Simulation summary

HSE06 predicts that C migration by the interstitial mechanism in MgO [Fm-3m] (path: the lowest for long-range travel, charge +4) (remark: not checked against measurements) has a migration barrier of 2.73 eV, a migration volume (positive if pressure raises the barrier) of 5.0 Å³, a slope of the migration barrier with tensile biaxial strain in the (001) plane (minimum over orientations) of -294 meV/%, a slope of the migration barrier with tensile biaxial strain in the (001) plane (maximum over orientations) of 41 meV/%, a slope of the migration barrier with tensile strain under uniaxial stress along [110] (minimum over orientations) of -211 meV/% and a slope of the migration barrier with tensile strain under uniaxial stress along [110] (maximum over orientations) of 24 meV/%.
RPBE gives the W adatom on the bcc W(110) surface (in a larger supercell of 126 lattice sites, no surface reconstruction) (remark: the same calculation in r2SCAN missed its lab check) a migration barrier (along [001]) of 0.89 eV and a migration barrier (across [001]) of 0.89 eV.
r2SCAN gives diffusion of the Ga_Ni-v_Ni complex in MnP-type NiSi [Pnma] (path: the lowest for long-range travel along one line) (remark: not checked against measurements) a migration barrier of 2.25 eV.
r2SCAN predicts that Na diffusion by exchange with a vacancy in NiAl [Pm3̄m] (substitutional on the Ni site, paired with V_Ni) (remark: not checked against measurements; an upper bound; activation energies built on it missed their lab check) has a migration barrier (in all three dimensions) of 2.88 eV and a top of the highest hop in which the guest moves (above the lowest guest-vacancy pair) of 1.20 eV.
RPBE on r2SCAN geometries predicts that W hopping between interstitial positions in MoN [Pnma] (axes b < c < a) (remark: not checked against measurements; the perfect host can distort, which makes this less sure) has a migration barrier (along [010]) of 2.38 eV, a migration barrier (in all three dimensions) of 2.44 eV, a solution energy at the highest saddle (against bulk W) of 10.59 eV, an energy of the true interstitial above the lowest form, where it takes a host atom's site of 0.28 eV and a migration barrier as a true interstitial, never resting on a host atom's site of 2.46 eV.
RPBE on r2SCAN geometries predicts that Ru hopping between interstitial positions in WSi₂ [I4/mmm] (remark: not checked against measurements) has a migration barrier (within the (001) plane) of 2.76 eV and a migration barrier (in all three dimensions) of 2.98 eV.
HSE06 on r2SCAN geometries gives Ag diffusion by exchange with a vacancy in TiC [Fm3̄m] (substitutional on the C site, paired with V_C) (remark: not checked against measurements; a hybrid on so coarse a k-mesh is unreliable in a metal; activation energies built on it missed their lab check) a migration barrier (in all three dimensions) of 3.16 eV.
RPBE gives the surface vacancy defect (V_Mo) on BCC molybdenum (310) (without surface reconstruction) (remark: the same calculation in r2SCAN missed its lab check on pure metals' adatoms) a migration barrier (along [001]) of 1.62 eV, an activation energy of diffusion, formation plus migration (along [001]) of 1.92 eV, a migration barrier (across [001]) of 2.04 eV and an activation energy of diffusion, formation plus migration (across [001]) of 2.34 eV.
r2SCAN predicts that the Al vacancy on Al/Nb-terminated D022 Al3Nb(112) (without surface reconstruction) (remark: this method missed its lab check on pure metals' adatoms; its lowest form is Nb vacancy plus Nb on Al's site; uses lower magnetic states in which it wasn't relaxed) has a migration barrier (along [11-1]) of 1.73 eV, an activation energy of diffusion, formation plus migration (along [11-1], stoichiometric crystal at 300 °C) of 3.26 eV, a migration barrier counted from the lowest metastable state on its path (along [11-1]) of 1.27 eV, a migration barrier (across [11-1]) of 1.29 eV, an activation energy of diffusion, formation plus migration (across [11-1], stoichiometric crystal at 300 °C) of 2.81 eV and a migration barrier counted from the lowest metastable state on its path (across [11-1]) of 0.83 eV.
PBEsol gives Ti migration by the interstitial mechanism in wurtzite GaN [P63mc] (path: the lowest for long-range travel within one plane, charge +3) (remark: not checked against measurements) a migration barrier of 1.82 eV and a migration volume (positive if pressure raises the barrier) of 4.6 Å³.
PBEsol predicts that diffusion of the Ni self-interstitial along the Σ5 (310)[001] symmetric tilt grain boundary in fluorite NiSi2 (remark: not checked against measurements; the defect's lowest form includes an antisite, and might come apart; a path might leave an antisite behind) has a migration barrier (along [001]) of 1.25 eV, a migration barrier in the easiest direction minus the bulk's of -0.34 eV and a migration barrier in the easiest direction minus the bulk's, plus the segregation energy of -1.90 eV.
PBEsol gives H hopping between interstitial positions in diamond (C) (path: the lowest for long-range travel, charge +1) a migration barrier of 0.06 eV.
HSE06 gives Cu migration by the interstitial mechanism in β-Ga2O3 [C2/m] (path: the lowest for long-range travel along one line, charge +1) (remark: not checked against measurements) a migration barrier of 0.16 eV, a migration volume (positive if pressure raises the barrier) of -0.4 Å³, a slope of the migration barrier with tensile biaxial strain in the (001) plane of 6 meV/% and a slope of the migration barrier with tensile strain under uniaxial stress along [100] of -3 meV/%.
PBEsol gives W hopping between interstitial positions in diamond cubic Si [Fd3̄m] (path: the lowest for long-range travel, charge +1) (remark: a change of spin could lower the barrier) a migration barrier of 2.24 eV.
RPBE on r2SCAN geometries predicts that Li diffusion by exchange with a vacancy in Ta₂N [P3̄1m] (substitutional on the Ta site, paired with V_Ta) (remark: not checked against measurements; activation energies built on it missed their lab check) has a migration barrier (within the (001) plane) of 3.43 eV, a upper bound on the migration barrier (in all three dimensions) of 3.85 eV and a top of the highest hop in which the guest moves (above the lowest guest-vacancy pair) of 1.31 eV.
PBEsol gives F hopping between interstitial positions in wurtzite ZnO (path: the lowest for long-range travel within one plane, charge -1) (remark: not checked against measurements) a migration barrier of 0.63 eV.
RPBE gives diffusion of the Ru vacancy along the Σ5 (310)[001] symmetric tilt grain boundary in CsCl-type RuAl (remark: not checked against measurements) a migration barrier (along [001]) of 0.85 eV, a migration barrier (along [1-30]) of 3.13 eV, a migration barrier in the easiest direction minus the bulk's of -1.12 eV and a migration barrier in the easiest direction minus the bulk's, plus the segregation energy of -1.96 eV.
r2SCAN predicts that cobalt–silicon divacancy in CoSi [P2₁3] (remark: this method missed its lab check on diffusion in compounds; a lower path may exist; uses lower magnetic states in which it wasn't relaxed) has a migration barrier of 1.37 eV and an activation energy of diffusion, formation plus migration (stoichiometric crystal at 300 °C) of 3.77 eV.
r2SCAN predicts that diffusion of the Ti self-interstitial along the (131) twin boundary in C54 TiSi2 (with a the shortest axis and c the longest) (remark: not checked against measurements; a path might leave an antisite behind; may depend on the cell's width) has a migration barrier (in the plane, perpendicular to [10-1]) of 2.12 eV, a migration barrier in the easiest direction minus the bulk's of 0.69 eV and a migration barrier in the easiest direction minus the bulk's, plus the segregation energy of -0.48 eV.
HSE06 predicts that Co hopping between interstitial positions in InGaZnO₄ [P2/m] (with its cations ordered, path: the lowest for long-range travel along one line, charge +2) (remark: not checked against measurements) has a migration barrier of 0.29 eV.
rev-vdW-DF2 gives diffusion of the Al vacancy along the coincidence interface of NiAl(110) with two sheets of graphene (cell matching 9:20, misorientation 30°, strain on graphene 0.8%/-1.2%) (remark: the same calculation in r2SCAN missed its lab check; an idealized interface) a migration barrier (along [001]) of 1.24 eV, a migration barrier (along [1-10]) of 1.42 eV, a migration barrier in the easiest direction minus the bulk's of -0.43 eV and a migration barrier in the easiest direction minus the bulk's, plus the segregation energy of -0.27 eV.
RPBE gives the Al vacancy on Al/Sc-terminated L12 Al3Sc(211) (ideal cut, lowest-energy termination) (remark: the same calculation in r2SCAN missed its lab check on pure metals' adatoms) a migration barrier (along [01-1]) of 1.07 eV and an activation energy of diffusion, formation plus migration (along [01-1], stoichiometric crystal at 300 °C) of 1.74 eV.
PBEsol predicts that Al on Mo's site paired with one Mo vacancy in Al5Mo [R-3c] (remark: the same calculation in r2SCAN missed its lab check on diffusion in compounds) has a migration barrier (in the basal plane) of 3.73 eV, an activation energy of diffusion, formation plus migration (in the basal plane, stoichiometric crystal at 300 °C) of 5.77 eV, a migration barrier counted from the lowest metastable state on its path (in the basal plane) of 3.59 eV, a migration barrier (along c) of 4.26 eV, an activation energy of diffusion, formation plus migration (along c, stoichiometric crystal at 300 °C) of 6.30 eV and a migration barrier counted from the lowest metastable state on its path (along c) of 4.12 eV.
RPBE predicts that diffusion of the Ru_Ag-v_Ag complex in Ag [Fm3̄m] (path: the lowest for long-range travel) has a migration barrier of 1.11 eV.
r2SCAN gives the Al adatom on Al-terminated Os2Al3-type Ru2Al3(001) (ideal cut, lowest-energy termination) (remark: this method missed its lab check on pure metals' adatoms; uses lower magnetic states in which it wasn't relaxed) a migration barrier of 0.25 eV and an activation energy of diffusion, formation plus migration (stoichiometric crystal at 300 °C) of 2.32 eV.
PBEsol predicts that H hopping between interstitial positions in beta-Si₃N₄ [P6₃/m] (path: the lowest for long-range travel along one line, charge +1) (remark: not checked against measurements) has a migration barrier of 1.05 eV, a migration volume (positive if pressure raises the barrier) of -0.8 Å³, a slope of the migration barrier with tensile biaxial strain in the (001) plane of 2 meV/%, a slope of the migration barrier with tensile strain under uniaxial stress along [100] (minimum over orientations) of -34 meV/% and a slope of the migration barrier with tensile strain under uniaxial stress along [100] (maximum over orientations) of 29 meV/%.
r2SCAN predicts that P hopping between interstitial positions in ordered Hf₀.₅Zr₀.₅O₂ [Pc] (an ordered alloy, path: the lowest for long-range travel along one line, charge -1) (remark: not checked against measurements) has a migration barrier of 0.60 eV.
r2SCAN predicts that Si hopping between interstitial positions in TiN [Fm3̄m] (remark: not checked against measurements) has a migration barrier (in all three dimensions) of 2.35 eV and a solution energy at the highest saddle (against bulk Si) of 10.74 eV.
RPBE predicts that the Al vacancy on the La-terminated (331) surface of C15 Al₂La (without reconstruction, thermodynamically most stable termination) (remark: the same calculation in r2SCAN missed its lab check on pure metals' adatoms; this ideal face wouldn't be stable in equilibrium) has a migration barrier (along [-110]) of 1.05 eV, an activation energy of diffusion, formation plus migration (along [-110], stoichiometric crystal at 300 °C) of 1.49 eV and a migration barrier counted from the lowest metastable state on its path (along [-110]) of 0.74 eV.
PBEsol gives interstitial Sc in Al2Sc [Fd-3m] (remark: the same calculation in r2SCAN missed its lab check on diffusion in compounds; its lowest form is Sc on Al's site plus Al interstitial; a lower path may exist) a migration barrier of 0.57 eV, an activation energy of diffusion, formation plus migration (stoichiometric crystal at 300 °C) of 4.89 eV and a migration barrier counted from the lowest metastable state on its path of 0.03 eV.
PBEsol predicts that Mg hopping between interstitial positions in theta-Al₂O₃ [C2/m] (path: the lowest for long-range travel along one line, charge +2) (remark: not checked against measurements) has a migration barrier of 0.44 eV.
r2SCAN predicts that Al vacancy in Re2Al [I4/mmm] (remark: this method missed its lab check on diffusion in compounds) has a migration barrier (in the basal plane) of 3.27 eV and an activation energy of diffusion, formation plus migration (in the basal plane, stoichiometric crystal at 300 °C) of 6.12 eV.